## Au₂MgS₂ in P4₁2₁2, No. 92
r²SCAN results
formation energy from the elements: -0.72 eV per atom

## CdCs in R3̄m, No. 166
optB86b-vdW results
formation energy from the elements: -0.06 eV per atom

## SnSiO3 in R-3
r²SCAN+rVV10 results
formation energy from the elements: -2.36 eV per atom

## chalcopyrite BeCN₂
r²SCAN results
formation energy from the elements: -0.46 eV per atom

## ZrThO₂Se₂ in P4mm, No. 99
optB86b-vdW results
formation energy from the elements: -2.70 eV per atom

## YRe2SiC in Cmcm
r²SCAN results
formation energy from the elements: -0.54 eV per atom

## CdTlI₃ in Pnma, No. 62
r²SCAN+rVV10 results
formation energy from the elements: -0.72 eV per atom

## RhKAsF in P4/mmm, No. 123
r²SCAN+rVV10 results
formation energy from the elements: -1.07 eV per atom